Formula, Symmetry, Functional, net magnetization [μ_B/atom]
monoclinic Se₂SnY₃, C2/c, r²SCAN+rVV10, 0.00
tetragonal FeSi₃Y, I4mm, r2SCAN, 0.00